Calculated properties

amorphous InGaZnO4, Ga atom (neighbours O at 1.82, 1.83 and 1.85 Å; H at 1.63 Å; nearest metal Zn at 2.70 Å; 1.63 Å from the defect) at an O vacancy holding two H (charge +2; as one H on metal and a hydroxyl; the missing O was bonded to 1 In, 1 Ga and 1 Zn; nearest metals Zn at 1.9 Å, Ga at 2.0 Å, In at 2.5 Å, Ga at 2.7 Å and Ga at 3.1 Å); LAK ΔSCF on r²SCAN geometries (remark: not checked against measurements; a learned potential made the glass; without the cell's charged background, about 0.2 eV higher per unit of positive charge); Ga 2p core-level binding energy shift relative to the Ga average in the defect-free film: 0.16 eV